Task: estimate the DFT (LDA) result for monoclinic Sc2ZnSeS3 (Cm, #8) (remark: doubtful).
Answer: mean electron mass 1.07 electron masses

Task: estimate the DFT-PBEsol result for HgZn5S4Se2 (P3m1).
Answer: mean electron mass 0.11 electron masses

Q: What does DFT (LDA) give for rhombohedral VAg3S3Se (R3m, #160) (remark: doubtful)?
A: The mean electron mass is 1.83 electron masses.

Q: What does DFT-PBEsol give for ScGa5N6 (Cm)?
A: The mean electron mass is 0.21 electron masses.